{"formula": "bare m-HfO2(-111) surface", "case": "surface Hf atom (bonded to 7 O, and to F of the adsorbate; 1.5 Å below the adsorbate-free surface's top heavy atom) beside reacted F2 (split into 2 × F (on Hf)), coverage 0.76 per nm²", "xc": "PBEsol ΔSCF on r2SCAN+rVV10 geometries", "remark": "its lab check passed, but had no case like this; other products may be lower; less sure for a transition metal in a compound", "ΔEB(Hf 4f7/2) relative to the substrate line [eV]": -0.35}